{"compound": "Ba2SrRuO6", "space_group": "R-3, rhombohedral", "system": "sulfur incorporated on the oxygen sublattice (S_O), on 1 of 18 sublattice sites", "method": "SevenNet-l3i5 (machine-learned potential)", "remark": "not the ground state", "substitution energy [eV]": 2.29}
{"compound": "Ag2CuSbS4", "space_group": "I-42m, tetragonal", "system": "chlorine incorporated on the sulfur sublattice (Cl_S), on 1 of 16 sublattice sites", "method": "GGA-PBEsol", "substitution energy [eV]": -0.71}
{"compound": "Sc2C", "space_group": "P-3m1, trigonal", "system": "antimony incorporated on the scandium sublattice (Sb_Sc), on 1 of 18 sublattice sites", "method": "TM", "substitution energy [eV]": 1.33}
{"compound": "Sr2Ir3AgSn4", "space_group": "P-4m2, tetragonal", "system": "cadmium incorporated on the silver sublattice (Cd_Ag), on 1 of 4 sublattice sites", "method": "HSE", "substitution energy [eV]": 0.28}
{"compound": "BiTe2", "space_group": "C2/m, monoclinic", "system": "phosphorus incorporated on the tellurium sublattice (P_Te) (site 3 of 4), on 1 of 24 sublattice sites", "method": "r2SCAN+D3(BJ)", "remark": "doubtful", "substitution energy [eV]": 1.05}
{"compound": "cooperite (PtS)", "system": "silver incorporated on the platinum sublattice (Ag_Pt), on 1 of 16 sublattice sites", "method": "r²SCAN", "substitution energy [eV]": 1.30}
{"compound": "CrMn2Si", "space_group": "Fm-3m, cubic", "system": "titanium incorporated on the manganese sublattice (Ti_Mn), on 1 of 16 sublattice sites", "method": "SevenNet-0 (machine-learned potential)", "substitution energy [eV]": -0.15}
{"compound": "CoPt7", "space_group": "Fm-3m, cubic", "system": "iridium incorporated on the cobalt sublattice (Ir_Co), on 1 of 4 sublattice sites", "method": "GGA-PBEsol", "substitution energy [eV]": 0.85}
{"compound": "In4Se3S", "space_group": "P63mc", "system": "Cl substituting for S, 1 in 6", "method": "PET-OMat-S (machine-learned potential)", "remark": "doubtful: it includes the strain energy of another functional's geometry", "substitution energy [eV]": -0.04}
{"compound": "NbIrNiZn", "space_group": "I-4m2", "system": "Al substituting for Ni, 1 in 8", "method": "HSE", "remark": "doubtful: it includes the strain energy of another functional's geometry", "substitution energy [eV]": 0.38}
{"compound": "Ca2Cr2O5", "space_group": "Cm", "system": "Co substituting for Cr (4-fold site), 1 in 8", "method": "r²SCAN", "remark": "not the ground state", "substitution energy [eV]": 1.39}
{"compound": "In7GaSe6S2", "space_group": "Pm, monoclinic", "system": "chlorine incorporated on the sulfur sublattice (Cl_S) (site 2 of 2), on 1 of 4 sublattice sites", "method": "r2SCAN+D3(BJ)", "substitution energy [eV]": 0.74}
{"compound": "Au3Ag2Zn2", "space_group": "C2/m, monoclinic", "system": "aluminum incorporated on the zinc sublattice (Al_Zn), on 1 of 8 sublattice sites", "method": "PET-MAD-S 1.6 (machine-learned potential)", "substitution energy [eV]": -0.15}
{"compound": "KGeH3", "space_group": "Pm, monoclinic", "system": "antimony incorporated on the germanium sublattice (Sb_Ge), on 1 of 6 sublattice sites", "method": "HSE", "substitution energy [eV]": 1.87}
{"compound": "CaCrF5", "space_group": "C2/c, monoclinic", "system": "yttrium incorporated on the calcium sublattice (Y_Ca), on 1 of 4 sublattice sites", "method": "HSE", "remark": "doubtful: it includes the strain energy of another functional's geometry", "substitution energy [eV]": -0.64}
{"compound": "PtPd2Ni5Ge8", "space_group": "Pm, monoclinic", "system": "lithium incorporated on the palladium sublattice (Li_Pd) (next to 6 Ge, 2 Ni and 2 Pt), on 1 of 4 sublattice sites", "method": "HSE", "substitution energy [eV]": 0.90}